## Si–N bond cleavage in the silicon nitride cluster model Si(NHSiH3)2(OH)-NHSiH3 by HF with H3PO4 in aqueous solution, 3 extra explicit H2O, [preassociated etchant] = 1 M, associative mechanism
LC-ωPBE-D3(BJ)/SMD//B3LYP-D4 results
remark: this method missed its lab check
Gibbs free energy of the second intermediate (adduct) relative to the separated reactants at 25 °C: -1.3 kJ/mol